{"compound": "NbCu", "space_group": "R-3m", "system": "in the MoCu lattice", "method": "DFT-PBE", "calculated band gap [eV]": 0.00}
{"compound": "Sn2GeSi", "space_group": "Pmm2", "system": "-2.25% uniaxial strain along [100]", "method": "DFT-PBE", "remark": "doubtful", "density of states within about 0.2 eV of the Fermi level [states/eV per atom]": 0.086}
{"compound": "Y2O2Te", "space_group": "I4/mmm", "system": "-1% biaxial strain in the (001) plane", "method": "HSE06@PBE", "calculated band gap [eV]": 1.71}
{"compound": "ordered HgSe0.5Te0.5", "space_group": "P3m1", "system": "+2% uniaxial strain parallel to [11-20]", "method": "SevenNet-0 (machine-learned potential)", "energy relative to the unstrained cell [meV/atom]": 0.691, "uniaxial stress, positive in tension [GPa]": 0.330}
{"compound": "Mg2PdAl", "space_group": "F-43m", "method": "revPBE", "volume [Å³ per atom]": 17.2}
{"compound": "HgZn3S2Se2", "space_group": "Cm", "system": "+1.5% uniaxial strain along [100]", "method": "MACE-MPA-0 (machine-learned potential)", "energy relative to the unstrained cell [meV/atom]": 1.235, "uniaxial stress, positive in tension [GPa]": 1.128}
{"compound": "chalcopyrite copper gallium telluride", "system": "-1.6% (001) biaxial strain", "method": "DFT-PBE", "energy relative to the unstrained cell [meV/atom]": 3.073, "mean in-plane stress, positive in tension [GPa]": -1.122}
{"compound": "LiAuSe", "space_group": "P63/mmc", "method": "DFT-PBEsol", "remark": "doubtful: the cell is unstable against strain in DFT", "elastic constant C11 [GPa]": 1.48, "elastic constant C12 [GPa]": 236.4, "elastic constant C13 [GPa]": 19.38, "elastic constant C33 [GPa]": 37.94, "elastic constant C44 [GPa]": 0.72}
{"compound": "CaMg9Co2", "space_group": "P6/mmm", "system": "+1.6% [1-100] uniaxial strain, lateral dimensions fixed", "method": "DFT-PBEsol", "mean distance to the nearest neighbour [Å]": 2.727, "shortest distance from Mg to its first shell of neighbours [Å]": 2.553, "longest distance from Mg to its first shell of neighbours [Å]": 3.312}
{"compound": "Sc5GaN6", "space_group": "C2/m", "system": "+1.5% shear strain between [001] and [010]", "method": "DFT-PBE", "energy relative to the unstrained cell [meV/atom]": 0.858, "shear stress [GPa]": 1.615}
{"compound": "NbNO", "space_group": "I41md", "method": "DFT-PBE", "lattice constant a [Å]": 3.936, "lattice constant c [Å]": 10.38, "density [g/cm³]": 5.078, "mean distance to the nearest neighbour [Å]": 1.940, "shortest distance from Nb to its first shell of neighbours [Å]": 1.923, "longest distance from Nb to its first shell of neighbours [Å]": 2.079}
{"compound": "Ta3Zr2N5", "space_group": "R-3m", "method": "DFT-PBEsol", "calculated band gap [eV]": 0.00}
{"compound": "NaSc2LiO4", "space_group": "C2/m", "method": "SevenNet-0 (machine-learned potential)", "lowest optical phonon at the zone centre (negative if imaginary) [cm⁻¹]": 104.8}
{"compound": "yttrium arsenide (YAs)", "space_group": "Fm-3m", "system": "in the YSb lattice", "method": "DFT (LDA)", "density of states within about 0.2 eV of the Fermi level [states/eV per atom]": 0.096}
{"compound": "ordered Sn0.5Ge0.5O2", "space_group": "P21/c", "system": "-1% (001) biaxial strain", "method": "DFT-PBEsol", "lattice constant a [Å]": 5.419, "lattice constant b [Å]": 4.590, "lattice constant c [Å]": 5.512, "density [g/cm³]": 6.654, "mean distance to the nearest neighbour [Å]": 1.913, "shortest distance from Ge to its first shell of neighbours [Å]": 1.861}
{"compound": "PbBi4Te7", "space_group": "P-3m1", "method": "rev-vdW-DF2", "formation energy [eV per atom]": -0.26, "expt.": "formation enthalpy -223 kJ/mol"}